Cu2HgO4Rb4 in Pmna, orthorhombic; r²SCAN+U; bulk modulus B_0: 27 GPa
CrLiO6Te2 in I-42d, tetragonal; r²SCAN+U; bulk modulus B_0: 46 GPa
CdCuDy in P-62m, hexagonal; DFT (r2SCAN); bulk modulus B_0: 81 GPa
AlAsGe2 in Pmm2, orthorhombic; DFT (r2SCAN); bulk modulus B_0: 73 GPa
K2Ge2S5·H2O in P1, triclinic; DFT (r2SCAN); bulk modulus B_0: 9 GPa
Ir6RuTi in Fm-3m, cubic; DFT (r2SCAN); bulk modulus B_0: 345 GPa
GePb3Pr4Tm in Cmc21, orthorhombic; DFT (r2SCAN); bulk modulus B_0: 56 GPa
Be11N2O22Si7 in P1, triclinic; DFT (r2SCAN); bulk modulus B_0: 189 GPa
Al2Na2Zn15 in R-3m, rhombohedral; DFT-PBEsol; bulk modulus B_0: 71 GPa
GaNTi2 in P63/mmc, hexagonal; DFT (r2SCAN); bulk modulus B_0: 172 GPa [measured: bulk modulus 189 GPa (hexagonal, fit to compression data up to about 50 GPa)]
Hf3Ti in P-6m2; DFT (r2SCAN); bulk modulus B_0: 110 GPa
KNaNi2O4 in P21/c, monoclinic; r²SCAN+U; bulk modulus B_0: 121 GPa
CuGa3As2Se2 in P-4m2; DFT (r2SCAN); bulk modulus B_0: 71 GPa
AgPdCrO4 in P4122; r²SCAN+U; bulk modulus B_0: 165 GPa
AlGe2LaO9Sr2 in C2/c, monoclinic; DFT (r2SCAN); bulk modulus B_0: 77 GPa
magnesium dimolybdate (MgMo2O7) in Pa-3, cubic; DFT (r2SCAN); bulk modulus B_0: 30 GPa
Zr3TaN4 in Pm-3m; DFT (r2SCAN); bulk modulus B_0: 283 GPa
Ca6FeN5 in Pnma; DFT (r2SCAN); bulk modulus B_0: 83 GPa
AlF6LiMg in P-31c, trigonal; DFT (r2SCAN); bulk modulus B_0: 95 GPa
LaP3Si in Pna21, orthorhombic; DFT (r2SCAN); bulk modulus B_0: 64 GPa
BaGaMgNaSe4 in I-4, tetragonal; DFT-PBEsol; bulk modulus B_0: 37 GPa
AgOs3Re2 in P-6m2, hexagonal; r²SCAN+rVV10; bulk modulus B_0: 311 GPa
trivanadium heptoxide (V3O7) in R3m, rhombohedral; r²SCAN+U; bulk modulus B_0: 19 GPa
B2Fe2W in Cmmm, orthorhombic; DFT (r2SCAN); bulk modulus B_0: 282 GPa